First-principles data

compound & space group & theory & remark & result \\
\hline
MgSn4 & I4/mmm & DFT (r2SCAN) & - & mean Bader effective charge Q$_B$ of Mg 1.50 e; mean Bader effective charge Q$_B$ of Sn -0.37 e \\
HfNi3Pt4 & I4/mmm & DFT (r2SCAN) & - & NN Ni–Pt separation 2.61 angstrom; NN Hf–Pt separation 2.75 angstrom \\
HfTi4In5 & P4/mmm & DFT (r2SCAN) & - & Ti-site μ$_{spin}$ magnitude (incl. SOC) 0.87 Bohr magnetons \\
orthorhombic Cs$_2$I$_4$Ti & No. 69 & r²SCAN+U+rVV10 & - & NN Ti–I separation 2.91 angstrom; NN Cs–I separation 3.79 angstrom \\
NiMo6Se8 & P1 & DFT (r2SCAN) & - & ΔH$_f$ -0.57 eV/atom \\
tetragonal BaYZn$_2$ & No. 123 & DFT (r2SCAN) & - & maximum ρλ over the transport axes 25.6 ×10⁻¹⁶ Ω m² \\
HoBiCd2O6 & R3 & DFT (r2SCAN) & 4f levels left out & convex hull distance ΔE$_{hull}$ 0.0 meV/atom; ρ 8.36 g cm⁻³; energy of formation including the spin-orbit interaction -1.807 eV/atom \\
L21 AlCo$_2$Mn & - & DFT (r2SCAN) & - & reflectance dip wavelength 700 nm; R at the reflectance dip 42 % \\
cubic PdRh$_5$Te$_8$ & No. 216 & DFT (r2SCAN) & - & number of 4d electrons per palladium atom in filled states 9.3; centroid of the occupied Pd 4d PDOS (E$_F$ = 0) -2.86 eV; number of 4d electrons per rhodium atom in filled states 8.4; centroid of the occupied Rh 4d PDOS (E$_F$ = 0) -2.58 eV; number of 5s electrons per tellurium atom in filled states 1.8; centroid of the occupied Te 5s PDOS (E$_F$ = 0) -11.75 eV \\
rhombohedral Co$_2$NiV & No. 166 & DFT (r2SCAN) & - & NN V–Co separation 2.41 angstrom; NN Co–Ni separation 2.47 angstrom; NN V–Ni separation 2.49 angstrom \\
orthorhombic IrSiZr & No. 62 & DFT (r2SCAN) & - & Zr 4d partial density of states at the Fermi level per eV per Zr atom 0.87; Ir 5d partial density of states at the Fermi level per eV per Ir atom 0.49; Si 3p partial density of states at the Fermi level per eV per Si atom 0.20 \\
monoclinic Ag$_4$CuO$_8$Pd$_3$ & No. 12 & r²SCAN+U & - & site-projected magnetic moment of Cu -0.65 Bohr magnetons \\
orthorhombic InNY$_2$ & No. 63 & DFT (r2SCAN) & - & plasma energy 3.39 eV; Fermi-surface rms average of v$_F$ 5.41 ×10⁵ m/s; product of electrical resistivity ρ and carrier mean free path λ 24.5 ×10⁻¹⁶ Ω m²; minimum plasma frequency 2.37 eV; largest principal value of ω$_p$ 4.79 eV; ρλ along the most favorable axis 13.6 ×10⁻¹⁶ Ω m² \\
CaPd2Bi & Pmmn & DFT (r2SCAN) & - & Ca 3d partial density of states at the Fermi level per eV per Ca atom 0.30; Pd 4d partial density of states at the Fermi level per eV per Pd atom 0.32; Bi 6s partial density of states at the Fermi level per eV per Bi atom 0.041; Bi 6p partial density of states at the Fermi level per eV per Bi atom 0.64 \\
triclinic As$_2$GaO$_7$Rb & No. 2 & r²SCAN shifted to the HSE06 gap & - & n (λ = 589 nm, E at 46° to b) 1.71; refractive index at 589 nm in a direction 29° from the a axis 1.72; n (λ = 589 nm, E at 47° to b) 1.74 \\
monoclinic GaLa$_3$Sb & No. 11 & r²SCAN+rVV10 & - & maximum ρλ over the transport axes 87.6 ×10⁻¹⁶ Ω m²; transport spin polarization P$_t$ 42 % \\